Calculated properties

RbTiCdAs<sub>2</sub> (rubidium titanium cadmium arsenide) (P4<sub>2</sub>22, #93) by DFT-r2SCAN => D<sub>calc</sub> 4.72 g/cm3, E<sub>compound</sub> − E<sub>competing</sub> phases 58 meV atom⁻¹, cohesive energy E<sub>c</sub> 3.14 eV atom⁻¹, density of states at the Fermi energy 0.04 per eV per atom
BaCdAlF<sub>7</sub> (barium cadmium aluminum fluoride) (Cmce, #64) by DFT-r2SCAN => D<sub>calc</sub> 5.12 g/cm3, cohesive energy E<sub>c</sub> 4.88 eV atom⁻¹
Mn<sub>3</sub>CoSb<sub>5</sub> (manganese cobalt antimonide) (P6<sub>3</sub>/mmc, #194) by r2SCAN+rVV10 => D<sub>calc</sub> 7.28 g/cm3, E<sub>compound</sub> − E<sub>competing</sub> phases 58 meV atom⁻¹, cohesive energy E<sub>c</sub> 3.41 eV atom⁻¹, density of states at the Fermi energy 0.34 per eV per atom
SrLaFe<sub>3</sub>O<sub>7</sub> (strontium lanthanum iron oxide) (Cmm2, #35) by r2SCAN+U => D<sub>calc</sub> 4.75 g/cm3, E<sub>compound</sub> − E<sub>competing</sub> phases 44 meV atom⁻¹